Calculated properties

| Crystal | Space group | System | Method | Substitutional energy [eV] |
|---|---|---|---|---|
| Hf2Sn2S3Se5 | P3m1 | As substituting for Se (site 3 of 5), 1 in 15 | r2SCAN+D3(BJ) | 2.35 |